First-principles data

Within DFT-r2SCAN, the (0001) surface of Sc4HfAl2 (R-3m) (14.5 Å film) is found to have a N(E) within ~0.2 eV of EF of 1.154 states/eV per atom. Co2Ge3(010) surface (#15) (t_film = 9.9 Å) was studied in DFT-r2SCAN, where its N(E) within ~0.2 eV of EF equals 0.433 states/eV per atom.